Calculated properties

Within rev-vdW-DF2//r2SCAN+rVV10, the reaction C-H* + RuO4 → C-(RuO4·H)* at a full inhibitor layer of butyltrihydroxysilane (bound by Si(nBu)(OH)3 → SiC4H11O3* + H*; 2.8 per nm²), less one molecule per cell, on methylated amorphous SiO2 (a model of SiOCH), with 2.8 Si-CH3 and 1.4 OH per nm² (1.45 nm² cell) (remark: not checked against measurements; one patch of a glass that a learned potential made; the slab may have a lower form) is found to have a transition-state energy relative to the separated reactants of 0.63 eV, a reaction barrier from the adsorbed state of 1.26 eV, a shift of the transition-state energy by the inhibitor, inhibited less uninhibited surface, each at its best site of -0.19 eV and a ΔE, separated reactants → adsorbed products of -0.83 eV.